The reaction O-[C3H9Si]* + Co(iPr-amd)2 → O-Co(iPr-amd)* + [C3H9Si]iPr-amd (Co(iPr-amd)2 = bis(N,N'-diisopropylacetamidinato)cobalt) at a full inhibitor layer of (dimethylamino)trimethylsilane (bound by SiMe3(NMe2) + H* → SiC3H9* + C2H7N; 2.8 per nm²), less one molecule per cell, on non-crystalline SiO2 with 4.1 surface OH groups per square nanometer (in-plane cell area 1.45 nm², pressure of the gas 10 Pa) was studied in transition-state theory on r2SCAN+rVV10 (remark: not checked against measurements; a higher saddle may lie on the way; an unconfirmed saddle; one patch of a glass that a learned potential made; the separated products may be too high; the slab has a lower form; with estimated vibrations), where its common logarithm of the net per-site reaction rate in s⁻¹ at 150 °C, competition from other reactions ignored equals -35.5, its common logarithm of the net per-site reaction rate in s⁻¹ at 250 °C, competition from other reactions ignored equals -29.7 and its common logarithm of the net per-site reaction rate in s⁻¹ at 350 °C, competition from other reactions ignored equals -25.8. Within transition-state theory on r2SCAN+rVV10, the reaction [C4H9S]* + Ta(NtBu)(NMe2)3 → NMe2* + [C4H9S]Ta(NtBu)(NMe2)2 (Ta(NtBu)(NMe2)3 = (tert-butylimido)tris(dimethylamido)tantalum) at a full inhibitor layer of butanethiol (bound by BuSH → C4H9S* + ½ H2; 6.1 per nm²), less one molecule per cell, on pristine W(110) (in-plane cell area 1.48 nm², pressure of the gas 10 Pa) (remark: not checked against measurements; from a constrained structure, not a true saddle; the final products' energy is unknown; the reference layer relaxed to a lower form; with estimated vibrations) is found to have a common logarithm of the net per-site reaction rate in s⁻¹ at 150 °C, competition from other reactions ignored of -66.8, a common logarithm of the net per-site reaction rate in s⁻¹ at 250 °C, competition from other reactions ignored of -55.3 and a common logarithm of the net per-site reaction rate in s⁻¹ at 350 °C, competition from other reactions ignored of -47.5. The reaction [C3H4F3S]* + Hf(NMe2)4 → NMe2* + [C3H4F3S]Hf(NMe2)3 (Hf(NMe2)4 = tetrakis(dimethylamido)hafnium) at a full inhibitor layer of CF3C2H4SH (bound by CF3C2H4SH + OH* → C3H4SF3* + H2O; 3.3 per nm²) on non-crystalline HfO2 with 6.7 surface OH groups per square nanometer (in-plane cell area 1.19 nm², pressure of the gas 10 Pa) was studied in transition-state theory on optB88-vdW//r2SCAN+rVV10 (remark: not checked against measurements; from a constrained structure, not a true saddle; one patch of a glass that a learned potential made; with estimated vibrations), where its common logarithm of the net per-site reaction rate in s⁻¹ at 150 °C, competition from other reactions ignored equals -17.8, its common logarithm of the net per-site reaction rate in s⁻¹ at 250 °C, competition from other reactions ignored equals -16.0 and its common logarithm of the net per-site reaction rate in s⁻¹ at 350 °C, competition from other reactions ignored equals -14.7. Within transition-state theory on r2SCAN+rVV10, the reaction HfCl4 → HfCl3* + Cl* at a full inhibitor layer of p-toluidine (bound by toluidine → C7H8N* + ½ H2; 4.0 per nm²) on pristine Cu(111) (in-plane cell area 1.48 nm², pressure of the gas 10 Pa) (remark: not checked against measurements; from a constrained structure, not a true saddle; the inhibitors move aside, over an unknown barrier; the product can fall back, so it assumes a further step that takes 1 s; the top may be a constrained point on the way into the layer; with estimated vibrations) is found to have a common logarithm of the net per-site reaction rate in s⁻¹ at 150 °C, competition from other reactions ignored of -11.4, a common logarithm of the net per-site reaction rate in s⁻¹ at 250 °C, competition from other reactions ignored of -11.5 and a common logarithm of the net per-site reaction rate in s⁻¹ at 350 °C, competition from other reactions ignored of -11.6. Within transition-state theory on rev-vdW-DF2//r2SCAN+rVV10, the reaction [C4H3S]* + Mo(CO)6 → [C4H3S]Mo(CO)5* + CO at a full inhibitor layer of thiophene (bound by thiophene → C4H3S* + ½ H2; 3.9 per nm²) on TiN(100) (clean surface) (in-plane cell area 1.78 nm², pressure of the gas 10 Pa) (remark: not checked against measurements; its electronic state is in doubt; other bonds change too; with estimated vibrations) is found to have a common logarithm of the net per-site reaction rate in s⁻¹ at 150 °C, competition from other reactions ignored of -12.3, a common logarithm of the net per-site reaction rate in s⁻¹ at 250 °C, competition from other reactions ignored of -10.4 and a common logarithm of the net per-site reaction rate in s⁻¹ at 350 °C, competition from other reactions ignored of -9.0. The reaction Ta(NtBu)(NMe2)3 → Ta(NtBu)(NMe2)2* + NMe2* (Ta(NtBu)(NMe2)3 = (tert-butylimido)tris(dimethylamido)tantalum) at a full inhibitor layer of butanethiol (bound by BuSH → C4H9S* + ½ H2; 5.7 per nm²) on pristine Ru(0001) (in-plane cell area 1.57 nm², pressure of the gas 10 Pa) was studied in transition-state theory on rev-vdW-DF2//r2SCAN+rVV10 (remark: not checked against measurements; a surface atom is drawn up, over an unknown barrier; from a constrained structure, not a true saddle; the final products' energy is unknown; with estimated vibrations), where its common logarithm of the net per-site reaction rate in s⁻¹ at 150 °C, competition from other reactions ignored equals -88.6, its common logarithm of the net per-site reaction rate in s⁻¹ at 250 °C, competition from other reactions ignored equals -73.0 and its common logarithm of the net per-site reaction rate in s⁻¹ at 350 °C, competition from other reactions ignored equals -62.3.